Calculated properties

[r²SCAN+rVV10] Ir(111) deposited on wolframite-type InTaO₄(010) (remark: this method failed a lab check: a work of adhesion's change between two substrates): ideal work of separation = 1.50 J/m^2, W_adh (upper limit 2 × metal surface energy) = 1.50 J/m^2, Young's contact angle = 119 °
[r²SCAN with hybrid band edges] amorphous Al0.9Y0.1O1.5 on 4H-SiC (remark: a learned potential made the glass): VBO (barrier for holes) = 2.983 eV
[r²SCAN+rVV10] P-3m1 CaI2(0001) on C2/c LaNbO4(010): ideal work of separation = 0.26 J/m^2, shortest interfacial contact distance = 3.35 Å, potential step due to the interface dipole = -0.27 eV
[r²SCAN+rVV10] film of CaFe2O4-type SrIn₂O₄(001) on rhombohedral AgInO₂(011̄2): ideal work of separation = 1.26 J/m^2, shortest interfacial contact distance = 2.07 Å, potential step due to the interface dipole = -0.24 eV
[r²SCAN+rVV10] film of monoclinic SrBi₂O₄(100) on SiO₂(100) (P4₁2₁2): shortest interfacial contact distance = 1.60 Å
[r²SCAN+rVV10] tetragonal AlGaAs₂(100) [zincblende (110)] covered by cubic SiGe(110), fit 3 (remark: this method missed its lab check): valence-band offset (film minus the substrate) = 0.52 eV, conduction-band offset (film minus the substrate) = -0.17 eV
[r²SCAN+rVV10 with HSE06 band edges] rhombohedral Te₄O₉(0001) covered by antifluorite Li₂O(111): valence-band offset (film minus the substrate) = 1.74 eV, conduction-band offset (film minus the substrate) = 4.78 eV
[r²SCAN+rVV10] Rh(111) deposited on zircon-type HfSiO₄(100) (remark: this method failed a lab check: a work of adhesion's change between two substrates): ideal work of separation = 1.09 J/m^2, W_adh (upper limit 2 × metal surface energy) = 1.09 J/m^2, Young's contact angle = 126 °
[HSE06+SOC] In0.875Ga0.125As/In0.8125Al0.1875As on In0.8125Al0.1875As(001): conduction-band offset (second layer minus the first layer) = 0.245 eV, valence-band offset (first layer minus the second layer) = 0.123 eV, calculated Eg(first layer) = 0.349 eV, calculated Eg(second layer) = 0.717 eV
[r²SCAN+rVV10] film of monoclinic NbAs₂(201̄) on orthorhombic ScAlN₂(110) [wurtzite (10-10)]: shortest interfacial contact distance = 1.94 Å, potential step due to the interface dipole = 2.27 eV
[r²SCAN+rVV10] film of tetragonal TiSb₂(110) on hexagonal AlN(112̄0) (remark: this method failed a lab check: work of separation): ideal work of separation = 1.20 J/m^2
[r²SCAN+rVV10] W(110) deposited on TiSi₂(001) (C49 type): interlayer distance at the interface = 2.02 Å